According to r2SCAN, a Si dangling bond (three O back bonds) near the SiO2/Si(111) interface (model 2) (1.2 Å into the amorphous SiO2 from interface 1, total charge 0, reaction: Si• + H2 → Si-H + H) (remark: one path at one site in one model; only H's modes are counted; the same calculation in HSE06 missed its lab check) has a zero-point correction to the forward barrier (with hydrogen) of -0.125 eV, a zero-point correction to the forward barrier (with deuterium) of -0.089 eV, a zero-point correction to the reverse barrier (with hydrogen) of -0.063 eV, a zero-point correction to the reverse barrier (with deuterium) of -0.045 eV, a zero-point correction to the reaction energy (with hydrogen) of -0.062 eV and a zero-point correction to the reaction energy (with deuterium) of -0.044 eV.

According to LC-ωPBE-D3(BJ)/SMD//B3LYP-D4, the aqueous cleavage of the Si-Ge bond of Si(GeH3)3-GeH3 (a cluster model of SiGe) by F⁻ with NH4⁺ (3 further explicit waters, etchant at 1 mol/L, its parts already together, associative path) (remark: this method missed its lab check; the change with temperature is unreliable; ωB97M-V's barriers for Ge and SiGe are far above those from measured etch rates) has a log10 of the Eyring rate per bond in s⁻¹ (80 °C, 1 mol/L of preassociated etchant) of -9.1.

At the r²SCAN ΔSCF on r²SCAN+rVV10 geometries level, a surface Hf atom (bonded to 3 O, 4 F and H; 2.1 Å below the adsorbate-free surface's top heavy atom) beside intact adsorbed SiH2(NHtBu)2 on fluorinated (-111) face of monoclinic-phase HfO2 carrying 18.3 fluorine atoms per square nanometer (coverage 0.76 per nm²) (remark: its lab check passed, but had no case like this; the surface is metastable, as it has a lower form; its calibration, in a metal, may not carry over; a bond of the surface opens; less sure, as electrons probably drifted into a level that the hole pulls down; less sure for a transition metal in a compound) shows a core-level Hf 4f7/2 binding energy (from the vacuum level of the adsorbate-free surface, calibrated to one measured line) of 24.30 eV.

At the RPBE//r²SCAN+rVV10 level, the reaction ZnEt2 → ZnEt* + Et* (dissociative adsorption) on clean Nb(110) (1.23 nm² cell) (remark: not checked against measurements) shows an adsorption energy before reaction (negative if bound) of -0.38 eV, a reaction energy (from the separated reactants to the product) of -1.28 eV and a reaction energy (from the separated reactants to the product, at the best site found) of -1.33 eV.

At the r²SCAN with semicore states level, an O atom (bonded to 2 In and 1 Zn at 1.90 to 2.23 Å) in amorphous In-Ga-Zn oxide (In:Ga:Zn = 2:3:1) (defect-free, quenched sample 5) (remark: such values missed their lab check; a learned potential made the glass; the sign means little, as η is near 1) shows a quadrupole coupling C_Q of ¹⁷O of 0.89 MHz.

At the LC-ωPBE-D3(BJ)/SMD//B3LYP-D4 level, the aqueous reaction HF + H16Ge10 (SMILES [GeH2]1[GeH]2[GeH2][GeH]3[GeH2][GeH]1[GeH2][GeH]([GeH2]2)[GeH2]3) → H17FGe10 (SMILES [F][GeH2][GeH]1[GeH2][GeH]2[GeH2][GeH2][GeH2][GeH]([GeH2]1)[GeH2]2) (undissociated molecules at 1 mol/L in pure water, no explicit solvent) (remark: checked against only a few measurements; the continuum hydrates HF too weakly) shows a Gibbs energy of reaction at 25 °C of 20.1 kJ/mol.

At the DD-r²SCAN + one-dimensional multiphonon theory with HSE06 coupling level, Au on Si's site next to interstitial Li in diamond cubic Si [Fd-3m] (net spin 1 μB at charge -1 and 0 μB at charge -2) (remark: the carrier changes its orbital on the way; such values missed their lab check badly, and real capture can be far faster) shows a direct multiphonon capture cross-section at 300 K (electron capture at charge -1) of 1.1e-17 cm².

According to PBEsol molecular dynamics, one impact of a neutral 25 eV N atom on monolayer of MoS2 (incident along the normal, on a line that passes 1.44 Å from S at the top and 1.89 Å from S at the top, slab at 0 K) (remark: not checked against measurements; one trajectory, not a mean) has a kinetic energy of the transmitted N of 20.54 eV and a share of its energy that the transmitted N keeps of 82.2 %.

According to r²SCAN-D4/SMD//B3LYP-D4 with no outer waters, the aqueous conversion of [WO2(C3H4O3)(OH)(H2O)]⁻ (distorted octahedral, singlet, ligand bound by 1 alcohol O and 1 carboxyl O) to [WO2(C3H4O3)(OH)]⁻ (trigonal bipyramidal, singlet, ligand bound by 1 alcohol O and 1 carboxyl O) (balanced by liquid water; ligand, in any protonation state: L-lactate) (remark: not checked against measurements) has a standard Gibbs energy change at 25 °C of 4.6 kJ/mol.

According to HSE06-D3(BJ)//r²SCAN+rVV10, the etch step PF3(g) → F (on 2 Mg) + PF2 (on 2 Mg and 1 O), with the surface's Mg-O parted (PF3 breaking its P-F bond) on bare MgO(100) slab (1.41 nm² cell) (remark: the product is barely a minimum) has a calculated gap of the thin slab with its surface states (with the products adsorbed) of 4.81 eV.

At the HSE06 level, a Be-for-In substitution in bixbyite In2O3 (charge 0, spin 1/2, on the In site with 6 O at a mean 2.19 Å, about C1 symmetry, nucleus: In with 6 O at 2.13 to 2.28 Å, 4.75 Å from the atom with the most spin) (remark: a lower, rearranged state exists; the isotropic part lacks core polarization) shows a principal ¹¹⁵In hyperfine value (smallest in size) of -35.9 MHz, a principal ¹¹⁵In hyperfine value (middle in size) of -40.9 MHz and a principal ¹¹⁵In hyperfine value (largest in size) of -41.2 MHz.

At the r2SCAN level, an O atom (bonded to 1 Ga and 2 Zn; 1.89 Å from the defect) at interstitial H (charge +1; as a hydroxyl; nearest metals Zn at 2.4 Å, Zn at 2.6 Å, Zn at 3.1 Å, Ga at 3.1 Å and Zn at 3.1 Å) in a-GaZnO (Ga:Zn = 1:5) (remark: such values missed their lab check; a learned potential made the glass) shows a quadrupole coupling C_Q of ¹⁷O of 3.26 MHz and a field-gradient asymmetry η of 0.32.